Computed values

NiO₄V [Cmcm, orthorhombic] / r2SCAN+U / ΔHf -1.69 eV atom⁻¹
B₂W₃ [P4/mbm, tetragonal] / r²SCAN / ΔHf -0.28 eV atom⁻¹